Simulation summary

Within HSE06 (relaxed in HSE06) + transition-state theory with r²SCAN prefactors, H interstitial in amorphous InGaZnO4 (cooling rate 3 K/ps) (168-atom sample no. 2) (remark: a learned potential made the glass; the activation energy is too high, to judge by measurements) is found to have an activation energy for defect diffusion (charge +1, 100–400 °C) of 1.32 eV and a log10 of the diffusion pre-exponential factor D0 in cm²/s, charge state +1, 100 to 400 °C of -0.7.